{"compound": "GaMnNO", "space_group": "Pca21", "system": "using the ZnGaNO cell parameters", "method": "r2SCAN meta-GGA", "remark": "doubtful", "reflectance at 589 nm [%]": 14.85, "extinction coefficient at 589 nm": 0.121}
{"compound": "Ag3SbSn2", "space_group": "P4/mmm", "system": "using the Cu3Sn2Sb cell parameters", "method": "DFT (PBEsol)", "reflectance at 589 nm [%]": 76.23, "extinction coefficient at 589 nm": 5.145, "refractive index at 193 nm": 0.879, "extinction coefficient at 193 nm": 1.985}